Calculated properties

crystal	symmetry	theory	result
PtPd2Ba	R-3m	DFT-r2SCAN	mean Ba Bader volume 22.9 Å³; mean Pd Bader volume 18.9 Å³; mean Pt Bader volume 20.9 Å³
RuCaSb	P4/nmm	DFT-r2SCAN	mean Ca Bader volume 14.8 Å³; mean Ru Bader volume 20.5 Å³; mean Sb Bader volume 33.5 Å³
Ca2Ga3Ge	Cm	DFT-r2SCAN	mean Ca Bader volume 14.4 Å³; mean Ga Bader volume 23.5 Å³; mean Ge Bader volume 27.7 Å³
Na5W14O44	P-1	r2SCAN+U	mean Na Bader volume 8.9 Å³; mean W Bader volume 9.3 Å³; mean O Bader volume 15.4 Å³